DFT results

[MACE-MPA-0 (machine-learned potential)] cubic PbGaTa6 (space group Pm-3): ΔH_f = 0.07 eV/atom
[PET-OMat-S (machine-learned potential)] trigonal TiSi2C2Sn (space group P3m1) (remark: doubtful: it includes the strain energy of another functional's geometry): ΔH_f = 0.10 eV/atom
[optB88-vdW] cubic In4ZnCdO8 (space group F-43m): ΔH_f = -1.69 eV/atom
[PBE+D3] hexagonal GaAgSSe (space group P-6m2) (remark: doubtful: it includes the strain energy of another functional's geometry): ΔH_f = -0.14 eV/atom